Computed values

a-Ga-Zn-O (cation ratio Ga:Zn = 1:1), Zn atom (bonded to 4 O; 3.84 Å from the defect) at an O vacancy holding one H (charge +1; as H on metal; the missing O was bonded to 2 Ga and 1 Zn; nearest metals Ga at 1.8 Å, Ga at 2.7 Å, Zn at 3.0 Å, Zn at 3.5 Å and Ga at 3.6 Å)
functional: r²SCAN
remark: not checked against measurements; a learned potential made the glass; without the cell's charged background, about 0.2 eV higher per unit of positive charge; with the core hole its sign may differ
initial-state Zn 1s core-level binding energy shift relative to the Zn average in the defect-free film: -0.15 eV
initial-state Zn 1s core-level binding energy shift relative to the same atom in the defect-free structure: 0.04 eV

a-InGaZnO (In:Ga:Zn = 3:2:1), Zn atom (bonded to 4 O; to 5 O without the defect; 2.17 Å from the defect) at an O vacancy (charge +2; the missing O was bonded to 2 In, 1 Ga and 1 Zn; nearest metals Ga at 2.0 Å, In at 2.1 Å, Zn at 2.2 Å, In at 2.2 Å and In at 3.4 Å)
functional: r²SCAN
remark: not checked against measurements; a learned potential made the glass; without the cell's charged background, about 0.2 eV higher per unit of positive charge; with the core hole its sign may differ
initial-state Zn 1s core-level binding energy shift relative to the Zn average in the defect-free film: 0.19 eV
initial-state Zn 1s core-level binding energy shift relative to the same atom in the defect-free structure: 0.37 eV

a-InGaZnO (In:Ga:Zn = 3:1:2), Zn atom (neighbours O at 2.00, 2.06, 2.08, 2.15 and 2.15 Å; nearest metal Zn at 3.04 Å; 2.56 Å from the defect) at interstitial H (charge +1; as a hydroxyl; nearest metals In at 2.4 Å, In at 2.4 Å, Ga at 2.4 Å, Zn at 2.6 Å and Zn at 3.2 Å)
functional: r²SCAN
remark: not checked against measurements; a learned potential made the glass; without the cell's charged background, about 0.2 eV higher per unit of positive charge; with the core hole its sign may differ
initial-state Zn 1s core-level binding energy shift relative to the Zn average in the defect-free film: 0.07 eV
initial-state Zn 1s core-level binding energy shift relative to the same atom in the defect-free structure: 0.31 eV

amorphous Ga-Zn oxide (Ga:Zn = 1:5), Zn atom (bonded to 4 O; 2.84 Å from the defect) at an O vacancy holding one H (charge +1; as H on metal; the missing O was bonded to 1 Ga and 2 Zn; nearest metals Zn at 1.7 Å, Zn at 1.9 Å, Ga at 2.4 Å, Zn at 2.8 Å and Zn at 2.8 Å)
functional: r²SCAN
remark: not checked against measurements; a learned potential made the glass; without the cell's charged background, about 0.2 eV higher per unit of positive charge; with the core hole its sign may differ
initial-state Zn 1s core-level binding energy shift relative to the Zn average in the defect-free film: 0.08 eV
initial-state Zn 1s core-level binding energy shift relative to the same atom in the defect-free structure: 0.18 eV

a-InGaZnO (In:Ga:Zn = 1:4:1), Zn atom (with a share of the trapped electrons; neighbours O at 1.95, 1.98 and 2.02 Å; nearest metal In at 2.63 Å; 2.2 Å from the defect) at an O vacancy holding one H (charge -1; as H on metal; the missing O was bonded to 1 In, 1 Ga and 1 Zn; nearest metals Ga at 1.7 Å, In at 2.0 Å, Zn at 2.2 Å, Ga at 3.2 Å and Ga at 3.7 Å)
functional: r²SCAN
remark: not checked against measurements; a learned potential made the glass; metals trap two of the electrons, and in HSE06 such forms are almost never as stable as charge +1; without the cell's charged background, about 0.2 eV higher per unit of positive charge; with the core hole its sign may differ
initial-state Zn 1s core-level binding energy shift relative to the Zn average in the defect-free film: 0.61 eV
initial-state Zn 1s core-level binding energy shift relative to the same atom in the defect-free structure: 0.72 eV

a-Ga-Zn-O (cation ratio Ga:Zn = 1:2), Zn atom (bonded to 4 O; 3.91 Å from the defect) at interstitial H (charge -1; as H on metal; nearest metals Zn at 1.6 Å, Zn at 1.7 Å, Zn at 2.0 Å, Zn at 2.7 Å and Zn at 3.4 Å)
functional: r²SCAN
remark: not checked against measurements; a learned potential made the glass; usually not the lowest form at this charge; without the cell's charged background, about 0.2 eV higher per unit of positive charge; with the core hole its sign may differ
initial-state Zn 1s core-level binding energy shift relative to the Zn average in the defect-free film: -0.43 eV
initial-state Zn 1s core-level binding energy shift relative to the same atom in the defect-free structure: -0.26 eV

amorphous In-Zn oxide (In:Zn = 1:5), Zn atom (bonded to 3 O and 1 H; to 4 O without the defect; 1.93 Å from the defect) at interstitial H (charge -1; as H on metal; nearest metals Zn at 1.7 Å, Zn at 1.7 Å, Zn at 1.9 Å, Zn at 3.1 Å and Zn at 3.2 Å)
functional: r²SCAN
remark: not checked against measurements; a learned potential made the glass; usually not the lowest form at this charge; without the cell's charged background, about 0.2 eV higher per unit of positive charge; with the core hole its sign may differ
initial-state Zn 1s core-level binding energy shift relative to the Zn average in the defect-free film: 0.76 eV
initial-state Zn 1s core-level binding energy shift relative to the same atom in the defect-free structure: 0.81 eV

a-In-Zn-O (cation ratio In:Zn = 1:2), Zn atom (bonded to 4 O; 3.16 Å from the defect) at an O vacancy holding one H (charge +1; as H on metal; the missing O was bonded to 4 Zn; nearest metals Zn at 1.9 Å, Zn at 1.9 Å, Zn at 2.4 Å, Zn at 3.1 Å and Zn at 3.2 Å)
functional: r²SCAN
remark: not checked against measurements; a learned potential made the glass; without the cell's charged background, about 0.2 eV higher per unit of positive charge; with the core hole its sign may differ
initial-state Zn 1s core-level binding energy shift relative to the Zn average in the defect-free film: -0.01 eV
initial-state Zn 1s core-level binding energy shift relative to the same atom in the defect-free structure: -0.08 eV

a-InGaZnO (In:Ga:Zn = 1:2:1), Zn atom (bonded to 4 O; 3.68 Å from the defect) at an O vacancy (charge 0; the missing O was bonded to 2 Ga and 1 Zn; nearest metals Zn at 1.6 Å, Ga at 1.7 Å, Ga at 2.3 Å, Ga at 2.8 Å and Zn at 3.7 Å)
functional: r²SCAN
remark: not checked against measurements; a learned potential made the glass; with the core hole its sign may differ
initial-state Zn 1s core-level binding energy shift relative to the Zn average in the defect-free film: -0.31 eV
initial-state Zn 1s core-level binding energy shift relative to the same atom in the defect-free structure: -0.13 eV

melt-quenched amorphous InGaZnO<sub>4</sub> (quench rate 270 K/ps), Zn atom (bonded to 4 O and 1 H; to 5 O without the defect; 1.79 Å from the defect) at an O vacancy with one H 2.3 Å away (charge -1; as H on metal; the missing O was bonded to 2 In and 2 Zn; the metals nearest to the vacant site are Zn at 1.6 Å, In at 1.8 Å, Zn at 1.9 Å, In at 2.3 Å and Ga at 3.4 Å)
functional: r²SCAN
remark: not checked against measurements; a learned potential made the glass; it may ionize in a larger cell; metals trap two of the electrons, and in HSE06 such forms are almost never as stable as charge +1; without the cell's charged background, about 0.2 eV higher per unit of positive charge; with the core hole its sign may differ
initial-state Zn 1s core-level binding energy shift relative to the Zn average in the defect-free film: 0.46 eV
initial-state Zn 1s core-level binding energy shift relative to the same atom in the defect-free structure: 0.41 eV

a-In-Zn-O (cation ratio In:Zn = 1:3), Zn atom (bonded to 4 O; 3.66 Å from the defect) at interstitial H (charge +1; as a hydroxyl; nearest metals Zn at 2.2 Å, Zn at 2.3 Å, Zn at 2.5 Å, Zn at 2.7 Å and Zn at 2.7 Å)
functional: r²SCAN
remark: not checked against measurements; a learned potential made the glass; without the cell's charged background, about 0.2 eV higher per unit of positive charge; with the core hole its sign may differ
initial-state Zn 1s core-level binding energy shift relative to the Zn average in the defect-free film: 0.18 eV
initial-state Zn 1s core-level binding energy shift relative to the same atom in the defect-free structure: 0.06 eV

amorphous In-Zn oxide (In:Zn = 2:1), Zn atom (bonded to 5 O; to 4 O without the defect; 2.66 Å from the defect) at interstitial H (charge -1; as a hydroxyl; nearest metals Zn at 2.5 Å, Zn at 2.7 Å, In at 2.7 Å, In at 3.0 Å and In at 3.0 Å)
functional: r²SCAN
remark: not checked against measurements; a learned potential made the glass; the structure isn't a minimum in HSE06; it may ionize in a larger cell; metals trap two of the electrons, and in HSE06 such forms are almost never as stable as charge +1; includes a lasting rearrangement of the glass; without the cell's charged background, about 0.2 eV higher per unit of positive charge; with the core hole its sign may differ
initial-state Zn 1s core-level binding energy shift relative to the Zn average in the defect-free film: -0.14 eV
initial-state Zn 1s core-level binding energy shift relative to the same atom in the defect-free structure: -0.19 eV

a-InGaZnO (In:Ga:Zn = 1:3:6), Zn atom (bonded to 4 O; 3.43 Å from the defect) at interstitial H (charge +1; as a hydroxyl; nearest metals Ga at 2.4 Å, Ga at 2.5 Å, Zn at 2.6 Å, Zn at 2.7 Å and Ga at 2.9 Å)
functional: r²SCAN
remark: not checked against measurements; a learned potential made the glass; without the cell's charged background, about 0.2 eV higher per unit of positive charge; with the core hole its sign may differ
initial-state Zn 1s core-level binding energy shift relative to the Zn average in the defect-free film: 0.37 eV
initial-state Zn 1s core-level binding energy shift relative to the same atom in the defect-free structure: 0.24 eV

a-Ga-Zn-O (cation ratio Ga:Zn = 2:1), Zn atom (bonded to 4 O; 3.44 Å from the defect) at an O vacancy (charge 0; the missing O was bonded to 2 Ga and 1 Zn; nearest metals Ga at 1.6 Å, Zn at 1.8 Å, Ga at 2.3 Å, Ga at 2.5 Å and Zn at 3.4 Å)
functional: r²SCAN
remark: not checked against measurements; a learned potential made the glass; with the core hole its sign may differ
initial-state Zn 1s core-level binding energy shift relative to the Zn average in the defect-free film: -0.15 eV
initial-state Zn 1s core-level binding energy shift relative to the same atom in the defect-free structure: 0.01 eV

a-InGaZnO (In:Ga:Zn = 5:1:6), Zn atom (bonded to 4 O; 2.88 Å from the defect) at interstitial H (charge +1; as a hydroxyl; nearest metals Ga at 2.4 Å, In at 2.6 Å, Zn at 2.9 Å, In at 3.1 Å and In at 3.2 Å)
functional: r²SCAN
remark: not checked against measurements; a learned potential made the glass; without the cell's charged background, about 0.2 eV higher per unit of positive charge; with the core hole its sign may differ
initial-state Zn 1s core-level binding energy shift relative to the Zn average in the defect-free film: 0.00 eV
initial-state Zn 1s core-level binding energy shift relative to the same atom in the defect-free structure: -0.11 eV

a-InGaZnO (In:Ga:Zn = 4:1:1), Zn atom (bonded to 4 O; 3.86 Å from the defect) at an O vacancy holding one H (charge -1; as H on metal; the missing O was bonded to 3 In and 1 Zn; nearest metals In at 1.9 Å, Zn at 2.2 Å, In at 2.3 Å, In at 2.5 Å and Ga at 3.2 Å)
functional: r²SCAN
remark: not checked against measurements; a learned potential made the glass; it may ionize in a larger cell; metals trap two of the electrons, and in HSE06 such forms are almost never as stable as charge +1; without the cell's charged background, about 0.2 eV higher per unit of positive charge; with the core hole its sign may differ
initial-state Zn 1s core-level binding energy shift relative to the Zn average in the defect-free film: 0.10 eV
initial-state Zn 1s core-level binding energy shift relative to the same atom in the defect-free structure: 0.11 eV